Ba5Co5O14 in P-3m1 | r2SCAN+U (remark: the magnetic order is undecided) | maximum local magnetic moment 2.88 μB | volume magnetization μ0M 0.39 T | energetic preference for ferromagnetism over the lowest-lying alternative ordering 0.0 meV per magnetic atom
Rh2InPb in Fm-3m | r2SCAN | maximum local magnetic moment 0.32 μB | volume magnetization μ0M 0.11 T | magnitude of the spin polarisation of the Fermi-level density of states 20 % | energetic preference for ferromagnetism over the lowest-lying alternative ordering 6 meV per magnetic atom